DFT results

Task: estimate the r2SCAN meta-GGA result for AuGaIn (P4/nmm).
Answer: R at λ = 450 nm 79 %, R at λ = 550 nm 70 %, R at λ = 633 nm 62 % and R at λ = 650 nm 61 %

Task: estimate the r2SCAN meta-GGA result for Ca₂Ir₂Pa (C2/c).
Answer: R at λ = 450 nm 46 %, R at λ = 550 nm 48 %, R at λ = 633 nm 48 % and R at λ = 650 nm 48 %

Task: estimate the r2SCAN meta-GGA result for Au₃SnSr₂ (Pmm2).
Answer: R at λ = 450 nm 46 %, R at λ = 550 nm 43 %, R at λ = 633 nm 50 % and R at λ = 650 nm 51 %

Task: estimate the r2SCAN meta-GGA result for As₄Mg₃Zn₂ (C2/m).
Answer: R at λ = 450 nm 41 %, R at λ = 550 nm 37 %, R at λ = 633 nm 34 % and R at λ = 650 nm 34 %